Simulation summary

[HSE06 on r2SCAN geometries] a-InGaZnO4 cooled at a rate of 270 × 10¹² K/s, Ga atom (bonded to 4 O; 2.60 Å from the defect) at interstitial H (charge +1; as a hydroxyl; nearest metals Zn at 2.4 Å, In at 2.6 Å, Ga at 2.6 Å, In at 2.8 Å and In at 2.9 Å) (remark: such values missed their lab check; a learned potential made the glass): ⁷¹Ga quadrupolar coupling constant C_Q = 18.1 MHz
[LAK on r2SCAN geometries] amorphous In-Ga-Zn-O (In:Ga:Zn = 1:3:2), Ga atom (bonded to 4 O at 1.82 to 1.89 Å) (the lower in coupling of 2 such), defect-free, quenched sample 2 (remark: such values missed their lab check; a learned potential made the glass; the sign means little, as η is near 1): ⁷¹Ga quadrupolar coupling constant C_Q = 9.7 MHz
[r²SCAN] Ga2O3 with an amorphous structure, Ga atom (bonded to 4 O; 3.43 Å from the defect) at interstitial H (charge +1; as a hydroxyl; nearest metals Ga at 2.5 Å, Ga at 2.6 Å, Ga at 2.9 Å, Ga at 3.0 Å and Ga at 3.3 Å) (remark: such values missed their lab check; a learned potential made the glass): ⁷¹Ga quadrupolar coupling constant C_Q = -12.5 MHz, ηQ = 0.79
[LAK on r2SCAN geometries] amorphous In-Ga-Zn oxide (In:Ga:Zn = 1:2:1), Ga atom (bonded to 5 O; 2.42 Å from the defect) at interstitial H (charge -1; as a hydroxyl; nearest metals Ga at 2.4 Å, Zn at 2.5 Å, Zn at 2.5 Å, In at 2.6 Å and Ga at 2.8 Å) (remark: such values missed their lab check; a learned potential made the glass; metals trap two of the electrons, and in HSE06 such forms are almost never as stable as charge +1): ⁷¹Ga quadrupolar coupling constant C_Q = -12.5 MHz